Relaxed structures from a DFT study of CH3 adsorbed on Al/Ni-terminated NiAl(110) precovered with 2.4 dmap per nm²

They can include metastable forms and reference structures, such as a clean host or a free molecule. Learned potentials proposed many of the starting structures, and made any amorphous part.

A slab (Al56C21H51N4Ni56O4), relaxed in rev-vdW-DF2 with the first 56 atoms held:
192
Lattice="14.112 0 0 -4.704 11.6418 0 0 0 25" pbc="T T F"
Ni 0 0 6
Ni 7.056 0 6
Al 4.704 0.832 6
Al 11.76 0.832 6
Ni 2.352 1.663 6
Ni 9.408 1.663 6
Al 0 2.495 6
Al 7.056 2.495 6
Ni 4.704 3.326 6
Ni 11.76 3.326 6
Al 2.352 4.158 6
Al 9.408 4.158 6
Ni 0 4.989 6
Ni 7.056 4.989 6
Al -2.352 5.821 6
Al 4.704 5.821 6
Ni 2.352 6.652 6
Ni 9.408 6.652 6
Al 0 7.484 6
Al 7.056 7.484 6
Ni -2.352 8.316 6
Ni 4.704 8.316 6
Al 2.352 9.147 6
Al 9.408 9.147 6
Ni 0 9.979 6
Ni 7.056 9.979 6
Al -2.352 10.81 6
Al 4.704 10.81 6
Ni 3.528 0 8.037
Ni 10.584 0 8.037
Al 1.176 0.832 8.037
Al 8.232 0.832 8.037
Ni 5.88 1.663 8.037
Ni 12.936 1.663 8.037
Al 3.528 2.495 8.037
Al 10.584 2.495 8.037
Ni 1.176 3.326 8.037
Ni 8.232 3.326 8.037
Al -1.176 4.158 8.037
Al 5.88 4.158 8.037
Ni 3.528 4.989 8.037
Ni 10.584 4.989 8.037
Al 1.176 5.821 8.037
Al 8.232 5.821 8.037
Ni -1.176 6.652 8.037
Ni 5.88 6.652 8.037
Al 3.528 7.484 8.037
Al 10.584 7.484 8.037
Ni 1.176 8.316 8.037
Ni 8.232 8.316 8.037
Al -1.176 9.147 8.037
Al 5.88 9.147 8.037
Ni -3.528 9.979 8.037
Ni 3.528 9.979 8.037
Al 1.176 10.81 8.037
Al 8.232 10.81 8.037
Al 11.776 0.851 10.032
Al -0.021 2.478 10.028
Al 7.031 2.478 10.015
Ni -0.014 4.972 10.016
Ni 7.059 4.981 10.015
Ni 2.349 6.626 10.047
Al -0.004 7.48 10.03
Al 7.066 7.489 10.011
Ni 4.714 8.31 10.007
Al 2.346 9.137 10.03
Ni 0.018 9.986 10.039
Ni 7.087 9.999 10.026
Al -2.331 10.817 10.034
Ni -4.693 11.628 10.038
Al 4.72 0.818 10.08
Ni 2.343 1.669 10.06
Ni 4.67 3.312 10.13
Al 2.337 4.144 10.094
Al 9.418 4.138 10.088
Al -2.343 5.819 10.058
Al 4.693 5.824 10.062
Ni 9.446 6.66 10.073
Ni -2.369 8.31 10.055
Al 9.417 9.146 10.072
Al 4.72 10.808 10.075
Ni 9.369 1.646 10.163
Ni 11.784 3.349 10.165
Ni 2.371 11.64 10.175
Ni 5.932 6.698 11.944
Ni 1.174 8.294 11.942
Ni 8.201 8.319 11.928
Ni 3.499 9.896 11.931
Ni -3.49 9.998 11.936
Ni 6.047 11.628 11.948
Ni 5.899 1.624 11.995
Ni 12.966 1.618 11.971
Ni 8.171 3.222 11.951
Ni 0.998 3.289 11.958
Ni 3.511 5.054 12.021
Ni 10.592 5.107 11.969
Ni -1.179 6.641 11.951
Ni -1.167 11.62 11.988
Al 5.88 4.247 12.078
Al 1.137 5.812 12.089
Al 8.232 5.842 12.077
Al 3.547 7.482 12.141
Al -1.157 9.127 12.103
Al 5.868 9.156 12.119
Al 1.183 0.822 12.18
Al 3.469 2.436 12.23
Al 10.616 2.451 12.209
Al 8.361 0.661 12.425
Al 1.189 10.764 12.45
Al 10.59 7.516 12.525
Al 8.306 10.76 12.502
Al -1.179 4.207 12.708
C 6.675 3.062 13.569
O 3.843 3.652 13.573
O 11.168 3.667 13.579
H 6.189 2.082 13.833
H 7.728 2.952 13.891
O 8.477 0.823 14.199
H 6.214 3.798 14.268
O 10.46 7.585 14.321
H -3.39 9.629 14.444
H 1.099 8.433 14.588
H 8.195 8.373 14.591
H 2.233 4.167 14.726
H -0.544 6.729 14.739
H 5.85 6.771 14.725
H 9.18 5.035 14.819
H 3.791 5.938 14.793
H -0.771 9.833 14.778
H 6.307 9.778 14.839
N 1.227 10.523 14.815
N 8.311 10.454 14.78
H 6.497 11.546 14.803
C 3.292 3.884 14.873
H 0.947 5.761 14.852
H 2.739 9.031 14.875
H -0.598 11.597 14.879
H 13.44 0.841 15.018
H 0.624 3.163 15.038
C 10.941 3.796 15.009
N -0.864 4.663 14.974
C 10.271 8.791 15.027
H 11.523 5.852 15.113
H -3.947 11.437 15.105
H 2.711 1.832 15.192
H 8.84 3.312 15.223
C -0.074 5.874 15.245
C 8.763 9.095 15.201
C 1.688 9.165 15.162
C -0.184 10.643 15.233
H 3.946 10.648 15.166
C 6.911 10.615 15.219
C 8.21 0.016 15.311
H 6.248 0.87 15.431
H 11.192 2.812 15.448
C 9.518 4.154 15.387
C 9.11 11.523 15.398
C 11.885 4.879 15.489
C 3.931 5.119 15.521
C -0.241 3.497 15.625
C 2.001 11.524 15.595
H 4.363 2.203 15.737
C 3.338 2.595 15.683
H -0.957 2.671 15.659
C 5.992 6.358 15.736
N 5.357 5.048 15.833
H 7.075 6.257 15.911
H -2.067 8.458 16.231
H 1.565 8.986 16.25
H 9.89 0.926 16.343
H -0.018 6.056 16.337
H 8.465 8.954 16.262
H -0.266 10.574 16.336
H 6.857 10.626 16.325
H 3.333 5.382 16.428
C -3.133 8.689 16.377
H 9.491 4.405 16.462
H 5.587 7.082 16.484
H 9.025 11.493 16.503
C 8.846 0.657 16.552
H 11.892 4.914 16.598
H 2.959 2.753 16.706
H 0.067 3.744 16.659
H 1.863 11.271 16.668
H 8.306 1.578 16.825
H 10.531 7.876 16.973
H -3.215 9.625 16.953
C 5.642 4.448 17.129
H 5.237 3.432 17.196
H 6.732 4.391 17.273
H 4.12 11.614 17.415
H 5.214 5.047 17.967

A slab (Al56C21H51N4Ni56O4), relaxed in rev-vdW-DF2 with the first 56 atoms held:
192
Lattice="14.112 0 0 -4.704 11.6418 0 0 0 25" pbc="T T F"
Ni 0 0 6
Ni 7.056 0 6
Al 4.704 0.832 6
Al 11.76 0.832 6
Ni 2.352 1.663 6
Ni 9.408 1.663 6
Al 0 2.495 6
Al 7.056 2.495 6
Ni 4.704 3.326 6
Ni 11.76 3.326 6
Al 2.352 4.158 6
Al 9.408 4.158 6
Ni 0 4.989 6
Ni 7.056 4.989 6
Al -2.352 5.821 6
Al 4.704 5.821 6
Ni 2.352 6.652 6
Ni 9.408 6.652 6
Al 0 7.484 6
Al 7.056 7.484 6
Ni -2.352 8.316 6
Ni 4.704 8.316 6
Al 2.352 9.147 6
Al 9.408 9.147 6
Ni 0 9.979 6
Ni 7.056 9.979 6
Al -2.352 10.81 6
Al 4.704 10.81 6
Ni 3.528 0 8.037
Ni 10.584 0 8.037
Al 1.176 0.832 8.037
Al 8.232 0.832 8.037
Ni 5.88 1.663 8.037
Ni 12.936 1.663 8.037
Al 3.528 2.495 8.037
Al 10.584 2.495 8.037
Ni 1.176 3.326 8.037
Ni 8.232 3.326 8.037
Al -1.176 4.158 8.037
Al 5.88 4.158 8.037
Ni 3.528 4.989 8.037
Ni 10.584 4.989 8.037
Al 1.176 5.821 8.037
Al 8.232 5.821 8.037
Ni -1.176 6.652 8.037
Ni 5.88 6.652 8.037
Al 3.528 7.484 8.037
Al 10.584 7.484 8.037
Ni 1.176 8.316 8.037
Ni 8.232 8.316 8.037
Al -1.176 9.147 8.037
Al 5.88 9.147 8.037
Ni -3.528 9.979 8.037
Ni 3.528 9.979 8.037
Al 1.176 10.81 8.037
Al 8.232 10.81 8.037
Al 4.709 0.817 10.033
Ni 2.342 1.631 10.041
Al 0.013 2.501 10.032
Al 2.315 4.118 10.011
Ni -0.016 4.986 10.022
Al -2.343 5.826 10.029
Ni 9.408 6.672 10.011
Al -0.007 7.474 10.041
Al 7.058 7.482 10.046
Ni -2.35 8.316 10.012
Al 2.334 9.145 10.04
Al 9.422 9.146 10.046
Ni 7.096 10.007 10.029
Al 11.78 0.858 10.055
Al 7.047 2.478 10.06
Ni 4.702 3.327 10.052
Al 9.421 4.164 10.064
Ni 7.033 4.986 10.07
Al 4.706 5.812 10.095
Ni 2.369 6.636 10.062
Ni 4.674 8.285 10.064
Ni 0.02 9.978 10.051
Al -2.344 10.808 10.06
Al 4.728 10.828 10.091
Ni -4.681 11.638 10.082
Ni 2.362 11.629 10.132
Ni 9.404 1.638 10.164
Ni 11.793 3.354 10.178
Ni 13.117 1.674 11.927
Ni 8.175 3.341 11.943
Ni 3.403 4.862 11.889
Ni 10.638 5.115 11.938
Ni 3.492 9.935 11.929
Ni 10.685 0.076 12.025
Ni 5.84 1.606 11.957
Ni 1.126 3.275 11.986
Ni -1.2 6.619 11.966
Ni 5.991 6.619 11.992
Ni 1.147 8.294 11.957
Ni 8.249 8.324 11.95
Al 5.888 9.168 12.027
Ni -3.521 9.996 11.967
Ni -1.135 11.62 11.955
Al 3.503 2.435 12.112
Al 1.142 5.789 12.086
Al 8.279 5.818 12.144
Al -1.193 9.125 12.12
Al 10.546 2.591 12.197
Al 3.462 7.519 12.229
Al 10.593 7.528 12.181
Al 8.269 10.774 12.187
Al 5.817 4.098 12.357
Al 8.217 0.837 12.453
Al 1.179 10.763 12.486
Al 1.268 0.8 12.729
Al -1.135 4.182 12.717
O 4.55 6.795 13.51
O 11.517 3.227 13.689
C 11.922 0.006 13.826
H 10.825 0.129 14.008
O 8.315 0.841 14.243
H 12.413 0.923 14.187
O 1.451 0.731 14.496
H 0.762 8.451 14.495
H 7.538 10.807 14.473
H -3.603 9.946 14.625
H 6.241 2.348 14.707
N 5.453 4.295 14.662
H 3.34 4.515 14.651
H 3.761 10.474 14.674
H 3.924 2.848 14.834
H 6.783 5.91 14.752
H 0.903 6.018 14.782
H -0.718 6.762 14.776
H -0.959 10.121 14.758
N 1.125 10.498 14.846
H 7.438 3.63 14.863
N -0.711 4.66 14.92
C 4.811 6.746 14.903
H 9.406 7.923 14.907
H 6.337 8.293 14.944
H 2.436 8.836 14.933
H 4.175 0.185 14.958
H 1.136 3.648 14.961
H 9.424 4.405 15.012
H 9.279 2.62 15.109
C 11.304 3.372 15.109
C 4.112 3.893 15.124
C 1.388 9.079 15.146
H -0.26 2.608 15.224
C 6.434 3.324 15.171
H 11.511 5.504 15.157
C 5.809 5.63 15.193
C -0.106 5.965 15.222
H 4.687 8.885 15.242
C 3.484 11.431 15.169
C -0.259 10.804 15.257
H 3.851 6.533 15.419
C 5.379 8.058 15.437
C 9.841 3.494 15.469
C 0.155 3.595 15.454
C 12.061 4.62 15.526
H 11.729 2.474 15.599
C 0.861 0.189 15.652
H 13.899 0.476 15.7
H 6.333 0.703 15.721
C -3.803 10.28 15.659
C 2.039 11.328 15.67
H 10.153 0.171 16.029
C 9.214 8.184 15.96
N 9.07 9.627 16.091
H 4.049 3.97 16.228
H 1.164 8.87 16.212
H 6.38 3.252 16.276
H 5.937 5.555 16.294
H -0.028 6.107 16.318
H 8.286 7.683 16.277
H -2.947 9.928 16.289
C 9.117 0.021 16.365
H -0.362 10.685 16.353
H 0.268 3.708 16.55
H 5.547 7.995 16.525
H 9.73 3.558 16.565
H 12.128 4.681 16.631
H 10.052 7.786 16.584
H 2.018 10.916 16.7
H 2.633 0.484 16.866
C 1.573 0.774 16.877
H 8.802 0.916 16.926
H 1.525 1.871 16.869
H 4.393 10.801 17.051
C 8.672 9.98 17.444
H 8.474 11.058 17.522
H 7.744 9.447 17.7
H 1.13 0.411 17.817
H 9.447 9.71 18.202

A slab (Al56C21H51N4Ni56O4), relaxed in rev-vdW-DF2 with the first 56 atoms held:
192
Lattice="14.112 0 0 -4.704 11.6418 0 0 0 25" pbc="T T F"
Ni 0 0 6
Ni 7.056 0 6
Al 4.704 0.832 6
Al 11.76 0.832 6
Ni 2.352 1.663 6
Ni 9.408 1.663 6
Al 0 2.495 6
Al 7.056 2.495 6
Ni 4.704 3.326 6
Ni 11.76 3.326 6
Al 2.352 4.158 6
Al 9.408 4.158 6
Ni 0 4.989 6
Ni 7.056 4.989 6
Al -2.352 5.821 6
Al 4.704 5.821 6
Ni 2.352 6.652 6
Ni 9.408 6.652 6
Al 0 7.484 6
Al 7.056 7.484 6
Ni -2.352 8.316 6
Ni 4.704 8.316 6
Al 2.352 9.147 6
Al 9.408 9.147 6
Ni 0 9.979 6
Ni 7.056 9.979 6
Al -2.352 10.81 6
Al 4.704 10.81 6
Ni 3.528 0 8.037
Ni 10.584 0 8.037
Al 1.176 0.832 8.037
Al 8.232 0.832 8.037
Ni 5.88 1.663 8.037
Ni 12.936 1.663 8.037
Al 3.528 2.495 8.037
Al 10.584 2.495 8.037
Ni 1.176 3.326 8.037
Ni 8.232 3.326 8.037
Al -1.176 4.158 8.037
Al 5.88 4.158 8.037
Ni 3.528 4.989 8.037
Ni 10.584 4.989 8.037
Al 1.176 5.821 8.037
Al 8.232 5.821 8.037
Ni -1.176 6.652 8.037
Ni 5.88 6.652 8.037
Al 3.528 7.484 8.037
Al 10.584 7.484 8.037
Ni 1.176 8.316 8.037
Ni 8.232 8.316 8.037
Al -1.176 9.147 8.037
Al 5.88 9.147 8.037
Ni -3.528 9.979 8.037
Ni 3.528 9.979 8.037
Al 1.176 10.81 8.037
Al 8.232 10.81 8.037
Al 4.674 0.81 10.002
Ni 2.333 1.673 10.012
Al -0.011 2.509 10.045
Ni 7.029 4.971 10.048
Al -2.334 5.814 10.035
Al 0.01 7.489 10.046
Al 7.074 7.502 10.034
Al 2.337 9.144 10.031
Ni 0.009 9.973 10.03
Al -2.335 10.827 10.014
Ni 14.105 0.001 10.053
Al 11.764 0.854 10.052
Al 7.05 2.471 10.06
Ni 4.696 3.331 10.065
Ni 11.751 3.34 10.128
Al 9.397 4.147 10.078
Al 2.339 4.154 10.051
Ni -0.022 4.985 10.051
Al 4.697 5.818 10.105
Ni 2.377 6.649 10.083
Ni 9.45 6.691 10.055
Ni -2.376 8.318 10.069
Ni 4.701 8.28 10.069
Al 9.414 9.162 10.079
Ni 7.089 10.001 10.057
Al 4.7 10.812 10.056
Ni 9.418 1.694 10.15
Ni 2.33 11.608 10.16
Ni 5.727 1.561 11.872
Ni 10.63 5.012 11.945
Ni 6.008 6.697 11.949
Ni 3.488 9.88 11.93
Ni -3.437 10.098 11.916
Ni 10.623 0.044 11.952
Ni 12.942 1.715 11.963
Ni 1.127 3.339 11.981
Ni 8.214 3.255 12.019
Ni 3.459 4.88 12.002
Al 8.273 5.81 12.018
Ni -1.178 6.661 11.956
Ni 1.206 8.355 11.989
Ni 8.163 8.385 11.987
Ni -1.152 11.63 11.963
Al 1.181 0.88 12.124
Al 5.873 4.134 12.145
Al 1.142 5.834 12.095
Al -1.145 9.146 12.094
Al 5.869 9.218 12.111
Al 8.257 0.743 12.218
Al 3.465 2.46 12.16
Al 10.658 7.425 12.243
Al 3.502 7.488 12.259
Al 8.255 10.895 12.375
Al -1.16 4.202 12.479
Al 10.615 2.519 12.558
Al 1.124 10.78 12.708
O 9.64 8.282 13.503
O 4.17 6.484 13.642
O 7.193 0.194 13.707
C 6.94 3.554 13.834
H 7.998 3.173 13.911
O 10.539 2.524 14.344
H 6.309 2.791 14.309
H 6.912 4.467 14.447
H 11.072 5.142 14.643
H 0.596 5.634 14.733
H -0.966 6.486 14.676
H 7.34 8.938 14.707
N 8.487 10.676 14.692
H -1.377 11.635 14.74
H 12.089 0.846 14.752
N -1.113 4.381 14.783
H 3.868 8.809 14.751
H -1.166 9.27 14.823
H -3.512 10.638 14.772
H 0.466 0.61 14.874
H 0.648 3.256 14.892
H 7.913 6.678 14.906
C 9.359 8.286 14.894
H 6.429 11.022 14.879
H 4.715 1.051 15.005
H 2.529 4.359 14.981
C 3.925 6.672 15.035
H 0.436 8.513 15.005
N 0.449 10.621 14.971
C 7.288 0.229 15.144
H -0.836 2.317 15.068
C -0.428 5.64 15.132
H 9.352 0.877 15.181
H 9.591 6.153 15.16
H 2.836 6.541 15.217
C 8.267 9.302 15.185
C -4.349 11.208 15.197
C 7.368 11.488 15.199
C 4.261 0.099 15.31
C -0.352 3.256 15.345
C 11.624 4.485 15.34
C -0.195 9.351 15.336
H 4.414 10.756 15.304
C 8.866 6.935 15.397
C 4.316 8.088 15.449
H 5.41 8.211 15.392
H 10.294 8.553 15.428
H 6.883 1.202 15.482
C 10.838 3.191 15.532
H 2.266 9.78 15.511
C 8.721 0.088 15.615
H 5.786 5.877 15.743
C 1.733 10.727 15.677
H 2.919 2.859 15.838
H 8.906 4.184 15.756
N 4.452 4.281 15.807
C 3.041 3.953 15.865
C 4.709 5.709 15.926
H 11.443 2.514 16.179
H -0.389 5.757 16.234
C 9.562 3.514 16.326
H 11.69 4.986 16.327
H 8.104 9.335 16.283
H -4.322 11.163 16.305
H 7.4 11.546 16.306
H 4.05 0.112 16.399
H -0.273 3.334 16.448
H -0.361 9.296 16.431
H 9.004 2.592 16.533
H 8.713 6.955 16.488
H 3.988 8.315 16.476
H 8.77 0.153 16.715
H 5.052 2.496 16.744
H 6.276 3.794 16.732
C 5.201 3.581 16.837
H 2.543 4.335 16.791
H 1.576 10.848 16.77
H 4.509 6.041 16.978
H 9.806 3.99 17.289
H 4.888 3.885 17.865

A slab (Al56C21H51N4Ni56O4), relaxed in rev-vdW-DF2 with the first 56 atoms held:
192
Lattice="14.112 0 0 -4.704 11.6418 0 0 0 25" pbc="T T F"
Ni 0 0 6
Ni 7.056 0 6
Al 4.704 0.832 6
Al 11.76 0.832 6
Ni 2.352 1.663 6
Ni 9.408 1.663 6
Al 0 2.495 6
Al 7.056 2.495 6
Ni 4.704 3.326 6
Ni 11.76 3.326 6
Al 2.352 4.158 6
Al 9.408 4.158 6
Ni 0 4.989 6
Ni 7.056 4.989 6
Al -2.352 5.821 6
Al 4.704 5.821 6
Ni 2.352 6.652 6
Ni 9.408 6.652 6
Al 0 7.484 6
Al 7.056 7.484 6
Ni -2.352 8.316 6
Ni 4.704 8.316 6
Al 2.352 9.147 6
Al 9.408 9.147 6
Ni 0 9.979 6
Ni 7.056 9.979 6
Al -2.352 10.81 6
Al 4.704 10.81 6
Ni 3.528 0 8.037
Ni 10.584 0 8.037
Al 1.176 0.832 8.037
Al 8.232 0.832 8.037
Ni 5.88 1.663 8.037
Ni 12.936 1.663 8.037
Al 3.528 2.495 8.037
Al 10.584 2.495 8.037
Ni 1.176 3.326 8.037
Ni 8.232 3.326 8.037
Al -1.176 4.158 8.037
Al 5.88 4.158 8.037
Ni 3.528 4.989 8.037
Ni 10.584 4.989 8.037
Al 1.176 5.821 8.037
Al 8.232 5.821 8.037
Ni -1.176 6.652 8.037
Ni 5.88 6.652 8.037
Al 3.528 7.484 8.037
Al 10.584 7.484 8.037
Ni 1.176 8.316 8.037
Ni 8.232 8.316 8.037
Al -1.176 9.147 8.037
Al 5.88 9.147 8.037
Ni -3.528 9.979 8.037
Ni 3.528 9.979 8.037
Al 1.176 10.81 8.037
Al 8.232 10.81 8.037
Al 11.776 0.839 10.034
Al -0.02 2.476 10.028
Al 7.033 2.467 10.011
Ni -0.012 4.97 10.021
Ni 7.055 4.978 10.008
Ni 2.357 6.63 10.037
Al 0.005 7.483 10.015
Al 7.064 7.487 10.009
Ni 4.714 8.307 10.009
Al 2.348 9.134 10.026
Ni 0.021 9.984 10.034
Ni 7.083 9.993 10.024
Al -2.33 10.818 10.03
Ni -4.697 11.635 10.045
Al 4.723 0.813 10.075
Ni 2.352 1.668 10.055
Ni 4.681 3.306 10.13
Al 2.356 4.15 10.075
Al 9.41 4.13 10.095
Al -2.348 5.814 10.079
Al 4.695 5.82 10.062
Ni 9.453 6.655 10.092
Ni -2.366 8.311 10.056
Al 9.416 9.148 10.075
Al 4.722 10.808 10.079
Ni 9.384 1.654 10.238
Ni 11.768 3.333 10.166
Ni 2.373 11.63 10.169
Ni 8.089 3.225 11.943
Ni 1.077 3.282 11.919
Ni -1.135 6.684 11.933
Ni 5.921 6.698 11.947
Ni 1.179 8.289 11.937
Ni 8.188 8.324 11.926
Ni 3.493 9.876 11.931
Ni -3.479 10.006 11.933
Ni 5.893 1.602 11.996
Ni 12.965 1.627 11.984
Ni 3.52 5.031 12.027
Ni 10.589 5.061 11.996
Ni -1.156 11.612 11.984
Ni 6.057 11.605 11.959
Al 5.874 4.251 12.083
Al 1.167 5.817 12.082
Al 8.211 5.85 12.064
Al 3.545 7.466 12.144
Al -1.149 9.138 12.104
Al 5.866 9.152 12.132
Al 1.191 0.82 12.175
Al 3.489 2.414 12.231
Al 10.668 2.399 12.273
Al 8.344 0.64 12.403
Al -1.13 4.214 12.42
Al 10.597 7.501 12.428
Al 1.19 10.748 12.467
Al 8.325 10.766 12.524
C 6.675 3.061 13.593
O 3.802 3.602 13.6
O 10.391 3.632 13.581
H 6.175 2.085 13.842
H 7.713 2.954 13.956
O 8.469 0.81 14.172
O 10.406 7.513 14.215
H 6.173 3.8 14.259
H -3.367 9.533 14.418
H 1.088 8.397 14.609
H 8.177 8.355 14.576
H 2.118 4 14.702
N -1.158 4.468 14.731
H 0.747 5.407 14.738
H -0.648 6.515 14.702
H 5.611 6.783 14.736
H 3.571 5.872 14.807
H -0.772 9.805 14.792
N 8.394 10.427 14.817
N 1.228 10.493 14.808
H 0.316 2.97 14.897
C 3.192 3.793 14.877
H 11.323 5.783 14.871
H 2.735 8.995 14.865
H 6.356 9.867 14.893
H -0.595 11.57 14.882
H 6.65 11.62 14.902
H 12.755 2.406 15.021
C 10.517 3.806 14.989
C 10.276 8.69 14.977
H 8.92 5.263 15.085
C -0.266 5.576 15.127
H 3.95 10.625 15.118
H -3.801 11.29 15.122
H 13.65 0.772 15.169
H 2.727 1.711 15.181
C 8.785 9.039 15.192
C 1.689 9.135 15.163
C -0.181 10.617 15.237
C -0.672 3.211 15.312
C 11.622 4.804 15.28
C 7.015 10.656 15.286
C 3.511 11.634 15.279
H 6.251 0.843 15.416
H 10.74 2.817 15.432
C 3.743 5.062 15.538
C 9.275 11.415 15.462
H 8.424 3.61 15.577
C 9.232 4.348 15.615
C 2.009 11.498 15.578
C 3.291 2.51 15.691
H 4.336 2.179 15.782
C 5.739 6.402 15.762
N 5.168 5.063 15.871
H 6.818 6.361 15.976
H -2.045 8.253 16.122
H -0.222 5.647 16.232
H 9.909 0.877 16.31
C -3.1 8.506 16.304
H 8.504 8.882 16.256
H 1.581 8.972 16.255
H -0.254 10.553 16.341
H -0.62 3.28 16.418
H 11.719 4.91 16.381
H 3.118 5.292 16.435
H 6.977 10.641 16.393
C 8.864 0.618 16.52
H 5.272 7.122 16.477
H 9.231 11.317 16.565
H 2.868 2.646 16.7
H 9.409 4.605 16.672
H 1.882 11.246 16.652
H 8.335 1.545 16.8
H 10.555 7.68 16.874
H -3.141 9.417 16.922
C 5.452 4.507 17.187
H 5.088 3.476 17.27
H 6.539 4.5 17.354
H 4.132 11.571 17.379
H 4.98 5.105 18.002

A slab (Al56C20H48N4Ni56O4), relaxed in rev-vdW-DF2 with the first 56 atoms held:
188
Lattice="14.112 0 0 -4.704 11.6418 0 0 0 25" pbc="T T F"
Ni 0 0 6
Ni 7.056 0 6
Al 4.704 0.832 6
Al 11.76 0.832 6
Ni 2.352 1.663 6
Ni 9.408 1.663 6
Al 0 2.495 6
Al 7.056 2.495 6
Ni 4.704 3.326 6
Ni 11.76 3.326 6
Al 2.352 4.158 6
Al 9.408 4.158 6
Ni 0 4.989 6
Ni 7.056 4.989 6
Al -2.352 5.821 6
Al 4.704 5.821 6
Ni 2.352 6.652 6
Ni 9.408 6.652 6
Al 0 7.484 6
Al 7.056 7.484 6
Ni -2.352 8.316 6
Ni 4.704 8.316 6
Al 2.352 9.147 6
Al 9.408 9.147 6
Ni 0 9.979 6
Ni 7.056 9.979 6
Al -2.352 10.81 6
Al 4.704 10.81 6
Ni 3.528 0 8.037
Ni 10.584 0 8.037
Al 1.176 0.832 8.037
Al 8.232 0.832 8.037
Ni 5.88 1.663 8.037
Ni 12.936 1.663 8.037
Al 3.528 2.495 8.037
Al 10.584 2.495 8.037
Ni 1.176 3.326 8.037
Ni 8.232 3.326 8.037
Al -1.176 4.158 8.037
Al 5.88 4.158 8.037
Ni 3.528 4.989 8.037
Ni 10.584 4.989 8.037
Al 1.176 5.821 8.037
Al 8.232 5.821 8.037
Ni -1.176 6.652 8.037
Ni 5.88 6.652 8.037
Al 3.528 7.484 8.037
Al 10.584 7.484 8.037
Ni 1.176 8.316 8.037
Ni 8.232 8.316 8.037
Al -1.176 9.147 8.037
Al 5.88 9.147 8.037
Ni -3.528 9.979 8.037
Ni 3.528 9.979 8.037
Al 1.176 10.81 8.037
Al 8.232 10.81 8.037
Al 4.706 0.822 10.04
Al 11.782 0.835 10.044
Ni 2.351 1.668 10.042
Al -0.004 2.488 10.049
Al 7.04 2.478 10.036
Ni -0.014 4.975 10.033
Ni 7.043 4.981 10.01
Ni 2.35 6.645 10.031
Al -0.001 7.486 10.027
Al 7.05 7.472 10.027
Ni 4.706 8.316 10.009
Al 2.353 9.142 10.044
Ni 0.028 9.992 10.046
Ni 7.077 9.985 10.033
Al -2.329 10.817 10.034
Ni -4.691 11.625 10.038
Ni 9.383 1.645 10.114
Ni 4.705 3.327 10.139
Ni 11.786 3.34 10.134
Al 2.348 4.147 10.073
Al 9.417 4.148 10.054
Al -2.349 5.817 10.064
Al 4.708 5.816 10.056
Ni 9.427 6.652 10.111
Ni -2.371 8.309 10.062
Al 9.409 9.142 10.084
Al 4.717 10.813 10.068
Ni 2.372 11.624 10.098
Ni 5.891 1.582 11.923
Ni 8.178 3.293 11.916
Ni -1.168 6.646 11.939
Ni 1.171 8.314 11.946
Ni 8.172 8.296 11.933
Ni -3.483 10.018 11.934
Ni 3.509 9.968 11.945
Ni 12.984 1.613 11.963
Ni 1.11 3.302 11.981
Ni 3.503 5.074 11.959
Ni 10.546 5.081 11.959
Ni 5.88 6.647 11.965
Ni -1.134 11.64 11.974
Ni 5.983 11.63 11.956
Al 1.164 5.827 12.098
Al 8.173 5.796 12.13
Al -1.16 9.139 12.102
Al 5.852 9.14 12.125
Al 1.208 0.835 12.179
Al 10.614 2.443 12.162
Al 3.518 2.457 12.222
Al 3.53 7.517 12.151
Al 5.88 4.128 12.342
Al 8.265 0.805 12.456
Al 10.575 7.509 12.476
Al 1.191 10.774 12.492
Al 8.283 10.763 12.469
Al -1.127 4.203 12.632
O 4.298 3.657 13.532
O 11.234 3.685 13.476
O 8.448 0.994 14.22
O 10.436 7.574 14.272
H -3.405 9.618 14.394
H 8.18 8.385 14.531
H 2.718 4.354 14.634
H 4.348 6.009 14.734
H -0.553 6.761 14.715
H 1.117 8.5 14.709
H 8.858 3.319 14.808
C 3.743 3.987 14.837
H 9.275 5.07 14.833
H 6.363 6.874 14.799
H -0.783 9.838 14.779
H 6.289 9.802 14.83
N 8.301 10.459 14.758
N 1.19 10.601 14.794
H -0.674 11.61 14.807
H 6.496 11.569 14.815
C 10.982 3.761 14.907
N -0.834 4.684 14.934
H 0.953 5.816 14.858
H 2.746 9.156 14.912
H 13.445 0.837 15.014
H 0.79 3.348 15.049
C 10.254 8.783 14.979
H 11.524 5.822 15.085
H 3.868 10.795 15.146
H -3.947 11.427 15.073
H 6.181 1.006 15.179
H 2.901 2.036 15.203
C 9.537 4.076 15.227
C -0.08 5.912 15.228
C 8.748 9.092 15.157
C 1.701 9.281 15.218
C 6.906 10.627 15.213
C -0.228 10.687 15.201
C 8.138 0.164 15.304
H 11.245 2.766 15.314
C 11.901 4.846 15.437
C 9.114 11.514 15.379
C 6.617 0.048 15.508
H -0.783 2.648 15.467
C 4.469 5.18 15.452
C -0.16 3.542 15.566
H 4.584 2.195 15.744
C 3.626 2.722 15.673
N 5.896 5.039 15.71
C 6.525 6.354 15.756
H 7.608 6.245 15.908
H -2.08 8.446 16.177
H 8.448 8.931 16.214
H 9.415 4.087 16.324
H -0.051 6.091 16.322
C -3.144 8.677 16.326
H 1.609 9.171 16.317
H 6.864 10.625 16.32
H -0.31 10.659 16.306
H 9.812 0.979 16.416
H 3.914 5.469 16.381
H 11.89 4.847 16.547
H 9.041 11.473 16.484
C 8.748 0.76 16.578
H 0.022 3.738 16.642
H 6.12 6.986 16.583
H 1.695 11.56 16.589
H 3.272 2.962 16.689
H 8.242 1.705 16.836
H 5.847 3.267 16.872
C 6.19 4.305 16.934
H 10.521 7.863 16.922
H -3.224 9.612 16.904
H 7.276 4.293 17.098
H 8.654 0.067 17.429
H 5.712 4.777 17.825
